Simulation summary

crystal; symmetry; system; functional; remark; transverse orbital magnetoresistance Δρ/ρ at Bλ = 100 T nm (averaged over three axes) [%]; transverse orbital magnetoresistance Δρ/ρ at Bλ = 1000 T nm (averaged over three axes) [%]; longitudinal orbital MR ratio [ρ(B) − ρ(0)]/ρ(0) at Bℓ = 100 T nm, three-axis mean [%]; longitudinal orbital MR ratio [ρ(B) − ρ(0)]/ρ(0) at Bℓ = 1000 T nm, three-axis mean [%]
lanthanum hexaboride; Pm-3m; crystal structure from r2SCAN; PBEsol + Boltzmann transport with a constant mean free path; not checked against measurements; 1.0; 16; 1.1; 15
Nb3Ir; Pm-3n; r2SCAN structure; PBEsol + Boltzmann transport with a constant mean free path; not checked against measurements; 2.2; 40; 1.2; 11
Ba1 Ni2 P4; Immm; structure optimized with r2SCAN, axes chosen so that c > b > a; r2SCAN + Boltzmann transport with a constant mean free path; not checked against measurements; 1.3; 47; 0.28; 7.3
theta-dinickel silicide; -; crystal structure from r2SCAN; r2SCAN + Boltzmann transport with a constant mean free path; "not checked against measurements; the lattice has imaginary phonons at 295 K in one or more functionals"; 0.73; 19; 0.38; 9.6
ZrOs2; P63/mmc; r2SCAN structure; LAK + Boltzmann transport with a constant mean free path; not checked against measurements; 2.4; 70; 1.3; 30
Ca1 P2 Rh2; I4/mmm; crystal structure from r2SCAN; LAK + Boltzmann transport with a constant mean free path; not checked against measurements; 1.8; 59; 0.73; 14
Al3 Pd5; Pbam; crystal structure from r2SCAN, cell edges c, a, b in order of increasing length; r2SCAN + Boltzmann transport with a constant mean free path; not checked against measurements; 2.6; 55; 1.7; 25
B32 LiCd; -; crystal structure from r2SCAN; HSE06 + Boltzmann transport with a constant mean free path; not checked against measurements; 0.54; 19; 0.33; 10
Ni2 S6 Ta9; P-62m; crystal structure from r2SCAN; r2SCAN + Boltzmann transport with a constant mean free path; not checked against measurements; 3.1; 66; 1.2; 16
Pb3 Zr5; P63/mcm; crystal structure from r2SCAN; r2SCAN + spin-orbit coupling + Boltzmann transport with a constant mean free path; not checked against measurements; 2.2; 58; 0.97; 20
Au3 Lu1; Pmmn; relaxed using the r2SCAN functional, a the shortest axis and b the longest; PBEsol + Boltzmann transport with a constant mean free path; not checked against measurements; 2.9; 64; 1.3; 18
C15 TaV2; Fd-3m; r2SCAN structure; r2SCAN + spin-orbit coupling + Boltzmann transport with a constant mean free path; not checked against measurements; 1.5; 37; 0.55; 14
Chevrel LiMo6S8; -; crystal structure from r2SCAN; PBEsol + Boltzmann transport with a constant mean free path; not checked against measurements; 2.4; 52; 1.6; 32
silver indium selenide; R-3m; crystal structure from r2SCAN; r2SCAN + Boltzmann transport with a constant mean free path; "not checked against measurements; it has a gap, or nearly one, in some functional, so may be no metal; the lattice has imaginary phonons at 295 K in one or more functionals"; 4.1; 230; 1.9; 41
Au2 Ca2 Pb1; P4/mbm; crystal structure from r2SCAN; r2SCAN + spin-orbit coupling + Boltzmann transport with a constant mean free path; not checked against measurements; 2.0; 42; 0.38; 5.5
Pd1 Sb1 Zr1; Pnma; after r2SCAN structural relaxation, unit cell with b < a < c; r2SCAN + spin-orbit coupling + Boltzmann transport with a constant mean free path; not checked against measurements; 4.4; 85; 1.6; 26
Ge1 Lu1 Ni1; Pnma; after r2SCAN structural relaxation, unit cell with b < a < c; r2SCAN + spin-orbit coupling + Boltzmann transport with a constant mean free path; not checked against measurements; 2.9; 60; 1.2; 19
Ge1 Ir1; Pnma; after r2SCAN structural relaxation, unit cell with b < a < c; LAK + Boltzmann transport with a constant mean free path; not checked against measurements; 1.1; 29; 0.63; 16
B1 Rh6 Sn4; P63/mmc; crystal structure from r2SCAN; r2SCAN + spin-orbit coupling + Boltzmann transport with a constant mean free path; not checked against measurements; 2.1; 61; 0.45; 12
Bi4I; C2/m; r2SCAN structure, axes b < c < a; LAK + Boltzmann transport with a constant mean free path; "not checked against measurements; without dispersion, so weakly bound layers or chains may lie too far apart"; 4.3; 97; 2.9; 53
Ba5 Sn3; I4/mcm; crystal structure from r2SCAN; PBEsol + Boltzmann transport with a constant mean free path; not checked against measurements; 2.0; 80; 0.35; 5.2
Ge3 Lu1 Ni1; Cmmm; crystal structure from r2SCAN, cell edges c, a, b in order of increasing length; PBEsol + Boltzmann transport with a constant mean free path; not checked against measurements; 2.6; 66; 0.90; 16
YNiSn; Pnma; r2SCAN structure, axes b < a < c; HSE06 + Boltzmann transport with a constant mean free path; not checked against measurements; 2.1; 45; 1.3; 24
NbRh; P4/mmm; r2SCAN structure; r2SCAN + spin-orbit coupling + Boltzmann transport with a constant mean free path; "not checked against measurements; the lattice has imaginary phonons at 295 K in one or more functionals"; 0.39; 13; 0.14; 5.7